{"formula": "CaBiO2Cl", "sg": "P21/m, No. 11", "case": "(010) surface plane, 4.1 Å thick film", "xc": "HSE", "ionization potential [eV]": 6.9}